First-principles data

formula, symmetry, theory, formation energy [eV atom⁻¹]
Bi3 Ce1 K3 Se8, "R-3m, No. 166", r2SCAN+rVV10, -1.09
Ca2Au5Si, I4mm, r²SCAN, -0.54
Al4 Fe1 Ge2 Lu2, "I4/mmm, No. 139", r²SCAN, -0.54
Cl6 Ga1 Hf1 In1, "P312, No. 149", r2SCAN+rVV10, -1.59
In1 S1 Zr3, "C2/m, No. 12", r²SCAN, -0.91
Ga1 Ge1 I3, "Cmcm, No. 63", r2SCAN+rVV10, -0.28
Co1 O4 P1, "Pc, No. 7", r2SCAN+U, -1.88
CaLa2CoO6, P-1, r2SCAN+U, -2.86
C8H26O4Pt2, "P-1, No. 2", r2SCAN+rVV10, -0.28
In4 Sn1 Sr5, "P4/mmm, No. 123", r²SCAN, -0.56
C6H11I3N2, "P-1, No. 2", r2SCAN+rVV10, -0.15
Al7 Ga4 Y3, "C2/m, No. 12", r²SCAN, -0.45
RbKH2, R-3m, r²SCAN, -0.27
AgTeCl6, C2/m, r2SCAN+rVV10, -0.66
Li3SnSiO4(BO3), P21/m, r²SCAN, -2.41
Co1 Gd2 I2 Si1, "P3m1, No. 156", r2SCAN+rVV10, -1.13
YIr2Ge2, P4/nmm, r²SCAN, -0.84
LaPtSi2, Cmcm, r²SCAN, -1.10
Cl6 Ge1 Sn1 Tl2, "Cm, No. 8", r2SCAN+rVV10, -1.11
Y3NiIn3Si2, P-62m, r²SCAN, -0.65
F1 La6 P5, "C2/m, No. 12", r2SCAN+rVV10, -2.02
Bi2 Te1, "I41/amd, No. 141", r2SCAN+rVV10, -0.06
Ag3 Ge4 Te8, "C2/m, No. 12", r2SCAN+rVV10, -0.01
Ta2Pt2GaAl, Pm, r²SCAN, -0.74